Calculated properties

[DFT (PBEsol)] Mg4BiSbN6 (space group Cm) (remark: doubtful): ε∞ (isotropic average) = 6.609, static refractive index n(0) averaged over directions = 2.571
[PBEsol+D3(BJ)] zinc-blende gallium mononitride (space group F-43m): ε∞ (isotropic average) = 5.908, static refractive index n(0) averaged over directions = 2.431, refractive index difference ne − no = 0.000; vs observed: electronic permittivity 5.35 (zinc blende, single crystal, 300 K), refractive index 2.5 (zincblende, at 413 nm)
[r2SCAN meta-GGA] RbPN2 (space group I4/mcm): ε∞ (isotropic average) = 3.084, static refractive index n(0) averaged over directions = 1.756
[DFT (PBEsol)] LiBaSb (space group P-6m2) (remark: doubtful): ε∞ (isotropic average) = 11.28, average lattice thermal conductivity at 300 K = 4.240 W/(m·K), lattice thermal conductivity perpendicular to the c axis at 300 K = 4.346 W/(m·K), lattice contribution to the c-axis thermal conductivity at 300 K = 4.030 W/(m·K), κl,avg (300 K, no isotope scattering) = 4.352 W/(m·K), static refractive index n(0) averaged over directions = 3.359
[DFT (PBEsol)] La4SeS3Cl4 (space group Pm): ε∞ (isotropic average) = 6.738, static refractive index n(0) averaged over directions = 2.596
[r²SCAN+D3(BJ)] Al2SiSe (space group I-42d): ε∞ (isotropic average) = 8.928, static refractive index n(0) averaged over directions = 2.988
[DFT (PBEsol)] bismuth(III) fluoride (BiF3) (space group Cmcm): ε∞ (isotropic average) = 3.693, static refractive index n(0) averaged over directions = 1.922; vs observed: BiF3 (phase not stated): refractive index 1.74 (at 589 nm)
[DFT (PBEsol)] ScCuOTe (space group P4/nmm) (remark: doubtful): ε∞ (isotropic average) = 12.48, average lattice thermal conductivity at 300 K = 2.369 W/(m·K), lattice thermal conductivity perpendicular to the c axis at 300 K = 3.073 W/(m·K), lattice contribution to the c-axis thermal conductivity at 300 K = 0.961 W/(m·K), κl,avg (300 K, no isotope scattering) = 2.376 W/(m·K), static refractive index n(0) averaged over directions = 3.532
[DFT (PBEsol)] Zn2HfO4 (space group C2/m): ε∞ (isotropic average) = 4.258, static refractive index n(0) averaged over directions = 2.064
[r2SCAN meta-GGA] trilithium tantalate (Li3TaO4) (space group C2/m): ε∞ (isotropic average) = 3.715, static refractive index n(0) averaged over directions = 1.927
[EV93] K3HF2 (space group Immm): ε∞ (isotropic average) = 2.102, static refractive index n(0) averaged over directions = 1.450
[r2SCAN meta-GGA] ordered Sc0.5Ga0.5N (space group P1): ε∞ (isotropic average) = 5.998, static refractive index n(0) averaged over directions = 2.449
[DFT (PBEsol)] trithallium phosphate (Tl3PO4) (space group P63): ε∞ (isotropic average) = 4.760, static refractive index n(0) averaged over directions = 2.182, refractive index difference ne − no = 0.065
[r2SCAN meta-GGA] CsKBe2Br6 (space group Cm), (100) biaxial strain, ε = +1.5%: ε∞ (isotropic average) = 2.718, static refractive index n(0) averaged over directions = 1.649
[DFT (PBEsol)] K2TiCl2I4 (space group C2/m), at the lattice parameters of K2HfCl2I4 (remark: doubtful): ε∞ (isotropic average) = 5.037, static refractive index n(0) averaged over directions = 2.244
[DFT (PBEsol)] PbCd5Te3S3 (space group P1) (remark: doubtful): ε∞ (isotropic average) = 8.089, static refractive index n(0) averaged over directions = 2.844